First-principles data

Q: What does r2SCAN+rVV10 give for Li2PoBr6 [P-31m]?
A: The theoretical density is 4.63 g cm⁻³, the decomposition energy (negative if stable) is -27 meV atom⁻¹ and the E$_{coh}$ is 2.70 eV/atom.

Task: estimate the r2SCAN result for tetragonal Li$_5$Mn$_2$NbO$_8$ [#87].
Answer: largest atom-resolved magnetic moment 3.23 μ_B, saturation magnetisation μ_0M_s 0.00 T and lowest energy among non-FM spin configurations, referenced to FM -49 meV per magnetic atom

Q: What does r2SCAN+rVV10 give for AgTaCl7 [P-1]?
A: The atomic volume is 25.4 Å3/atom.

Task: estimate the PBE result for Os3Ir [P63/mmc].
Answer: net magnetic moment μ 0.00 μ_B/atom